AlMe3 adsorbed on α-cristobalite SiO2(101) with 4.9 single silanols per nm², adsorbed without dissociation, 0.61/nm² by HSE06-D3//r2SCAN+rVV10 (remark: the same calculation in r2SCAN+rVV10 missed its lab check) -> adsorption energy (against half a free Al2Me6 molecule) -0.63 eV
amorphous InGaZnO4 generated with a cooling rate of 3 K/ps, O atom (bonded to 2 In and 1 Ga; to 2 In and 2 Ga without the defect; 2.62 Å from the defect) at an O vacancy (charge 0; the missing O was bonded to 3 Ga; nearest metals Ga at 1.7 Å, Ga at 1.9 Å, Ga at 2.4 Å, Ga at 2.8 Å and Zn at 3.3 Å) by r²SCAN (remark: such values missed their lab check; a learned potential made the glass) -> quadrupole coupling C_Q of ¹⁷O 3.61 MHz, field-gradient asymmetry η 0.22
hydroxylated (-111) surface of monoclinic HfO2 with 2.3 terminal OH/nm², 2.3 bridging OH/nm² and 2.3 H2O/nm², band of the O-H stretch of hydrogen-bonded OH2 bonded to Hf (3 modes per cell), 1.3 nm² per periodic cell by GGA-PBEsol (remark: not checked against measurements) -> infrared intensity (per cell, field normal to the surface) 17 km/mol
otherwise chlorine-covered, 2×1-reconstructed (001) surface of silicon, reaction GeH3Cl(g) → GeH3* + Cl* (dissociative adsorption) at the two atoms of one dimer (bare Si and bare Si), A_cell = 2.36 nm² by RPBE//r2SCAN+rVV10 (remark: r2SCAN+rVV10 missed its lab check on barriers) -> activation barrier (from the adsorbed state) 0.14 eV, transition-state energy (relative to the separated reactants) -0.03 eV, reverse barrier 1.80 eV